Calculated properties

AlNaCs2As2 in Ibam, no. 72 by HSE06 -> computed VBM–CBM gap 2.08 eV
La2O3 in P63mc, no. 186, treated as non-magnetic by r2SCAN -> formation energy per atom -3.55 eV atom⁻¹; vs measured: La2O3 (P-3m1): formation enthalpy -1794.1 kJ/mol (298 K)
Ca24Mg7AuO32 in C2/m, (021) surface by r2SCAN -> E_surf 1.39 J/m²
Pt4Ir2Rh in R-3m, no. 166 by r2SCAN -> ρ 20.38 g/cm^3, E_compound − E_competing phases 30 meV per atom, cohesive energy of the solid 6.02 eV atom⁻¹, total DOS at the Fermi energy 1.30 per eV per atom
Cr6Al4Cd2Te15 in P31m, no. 157, (0001) slab by r2SCAN+rVV10 -> E_surf 0.12 J/m²
Cs2Ga(NH2)F4 in P21, (110) surface by r2SCAN -> E_surf 0.24 J/m²
MoTaO4 in Cmmm, no. 65, (010) slab by r2SCAN+U -> E_surf 0.89 J/m²
NdOsSi in P4/nmm by r2SCAN+rVV10 -> bulk elastic modulus 91 GPa